Within TASK, the (0001) surface plane of MgNiO3 (space group R-3, #148) (18.0-Å-thick slab) (remark: doubtful: the cell may not be fully relaxed) is found to have a computed energy band gap of 1.2 eV.